AlBN2, isolated sheet by rSCAN (remark: doubtful: the cell and its end members may not have kept one structure) → mixing energy relative to isostructural BN and AlN sheets 301.8 meV per atom
TiPtSe3Te, P substituting for Te in a sheet, 1 in 6 by DFT-PBEsol → ΔE_sub 0.74 eV
Ru2PtNi(11-20) surface [P3m1], 5.4 Å thin film by DFT (LDA) (remark: doubtful: it includes the strain energy of another functional's geometry) → surface formation energy 3.42 J m⁻²
RuCoSi2(001) surface [P21], 9.1 Å thin film by DFT-PBEsol → surface formation energy 2.09 J m⁻²
TiN [I4/mmm], neutral Ti vacancy, under -1% of biaxial strain in the (001) plane, 32-atom cell by DFT-PBEsol → average outward displacement of the defect's nearest neighbors 0.029 Å, largest displacement of a host atom 0.059 Å
ordered Hg0.25Mg0.5Zn0.25S0.5Se0.5 [Amm2] by r²SCANh (remark: doubtful: it includes the strain energy of another functional's geometry) → E_mix (ref. HgZn3S2Se2 and HgMg3S2Se2, both Amm2) 9.734 meV per atom
Ti3AlC2 [P63/mmc], N substituting for C, 1 in 16 by DFT-PBE → ΔE_sub -1.98 eV
B3 TiC(110) surface, 5.0 Å thin film by DFT-r2SCAN (remark: doubtful: the k-points may have missed a band edge, or a crossing of bands) → electron affinity χ 3.41 eV
ordered Zr0.5Ti0.5O2 [I-4m2] by DFT-PBE → cell volume per atom 13.1 Å^3/atom
ordered Mg0.75Cd0.25O [P3m1] by DFT-r2SCAN → directional harmonic mean hole mass ⟨1/m_h*⟩⁻¹ 1.277 m₀
α-Al2O3 [R-3c], (0001) surface, 6.5 Å film by DFT-PBEsol → ionization energy 7.10 eV
ordered Mg0.25Cd0.25Zn0.5O [Amm2], Ag atom occupying a Cd lattice site (Ag_Cd), 1 out of 4 by DFT (LDA) → calculated maximum gap around the Fermi energy 0.476 eV, calculated energy gap between occupied and unoccupied states 0.195 eV
1T-HfS2 [P-3m1], isolated sheet, 1 layer thick by HSE06@PBE → calculated energy gap 2.14 eV [experiment: HfS2 (P-3m1): band gap = 1.96 eV (n-type)]
SiO2 [P1], neutral H interstitial (H_i), cell size N_atoms = 24 by DFT-PBE → calculated maximum gap around the Fermi energy 4.651 eV, calculated energy gap between occupied and unoccupied states 4.651 eV [experiment: undoped SiO2 (phase not stated): band gap = 9.0 eV (indirect)]
RhSi(001) surface [P21/c], 7.7 Å thin film by RPBE → density of states within about 0.2 eV of the Fermi energy 0.393 states/eV per atom
ScInGa2O6 [R3], Pb atom occupying an In lattice site (Pb_In), 1 out of 4 by DFT-PBEsol → a 5.241 Å, cell length c 13.93 Å, average bond length at the dopant site (6 nearest neighbors) 2.328 Å, ΔV_atom/V_atom 1.465 %